| compound | symmetry | functional | result |
|---|---|---|---|
| Pd2Cu2Sb | R-3m | r2SCAN | abs(CQ) for Cu 16.6 MHz; highest-frequency Cu NQR line 8.28 MHz; Vzz(Sb) 7.31 ×10²¹ V/m²; EFG asymmetry parameter η at the Sb site 0.00; abs(CQ) for Sb 96.0 MHz; highest-frequency Sb NQR line 28.8 MHz |
| BaHfRuO6 | P312 | r2SCAN | abs(CQ) for Hf 1069 MHz; highest-frequency Hf NQR line 229 MHz; Vzz(Ru) -12.7 ×10²¹ V/m²; EFG asymmetry parameter η at the Ru site 0.07; abs(CQ) for Ru 141 MHz; highest-frequency Ru NQR line 42.2 MHz |
| Pt2AlCrO8 | Immm | r2SCAN | abs(CQ) for Cr 23.8 MHz; highest-frequency Cr NQR line 12.1 MHz |
| BaIr2GaB | I4mm | r2SCAN | abs(CQ) for Ga 16.5 MHz; highest-frequency Ga NQR line 8.25 MHz; Vzz(B) 2.32 ×10²¹ V/m²; EFG asymmetry parameter η at the B site 0.00; abs(CQ) for B 2.28 MHz; highest-frequency B NQR line 1.14 MHz |
| La2Pd6As | R-3m | r2SCAN | abs(CQ) for As 12.0 MHz; highest-frequency As NQR line 6.01 MHz |
| MgTiNi2Bi2 | I-42d | r2SCAN | abs(CQ) for Ti 2.22 MHz; highest-frequency Ti NQR line 0.475 MHz; Vzz(Ni) 3.38 ×10²¹ V/m²; EFG asymmetry parameter η at the Ni site 0.66; abs(CQ) for Ni 13.2 MHz; highest-frequency Ni NQR line 7.08 MHz |
| Ba2Pt4In3Bi | P-4m2 | r2SCAN | abs(CQ) for Bi 228 MHz; highest-frequency Bi NQR line 38.0 MHz |
| Rb2NiPd2O6 | C2/m | r2SCAN+U | abs(CQ) for Ni 3.60 MHz; highest-frequency Ni NQR line 1.87 MHz |
| C15H10BrFO2S | P-1 | r2SCAN+rVV10 | abs(CQ) for Br 551 MHz; highest-frequency Br NQR line 276 MHz; Vzz(F) 27.1 ×10²¹ V/m²; EFG asymmetry parameter η at the F site 0.17 |
| CsBaAcBr6 | P-31c | r2SCAN+rVV10 | abs(CQ) for Ba 17.7 MHz; highest-frequency Ba NQR line 8.85 MHz; Vzz(Ac) 3.82 ×10²¹ V/m²; EFG asymmetry parameter η at the Ac site 0.00; Vzz(Br) -4.46 ×10²¹ V/m²; EFG asymmetry parameter η at the Br site 0.84 |
| Y8CuGa2 | C2/m | r2SCAN | abs(CQ) for Ga 12.9 MHz; highest-frequency Ga NQR line 6.58 MHz |
| Ca3Cu6Ga2 | Im-3m | r2SCAN | abs(CQ) for Cu 28.9 MHz; highest-frequency Cu NQR line 14.5 MHz; Vzz(Ga) 6.56 ×10²¹ V/m²; EFG asymmetry parameter η at the Ga site 0.00; abs(CQ) for Ga 27.1 MHz; highest-frequency Ga NQR line 13.6 MHz |